Computed values

orthorhombic MgAlPSe (Pmn2₁, No. 31)
functional: r2SCANh
calculated Eg (direct): 3.12 eV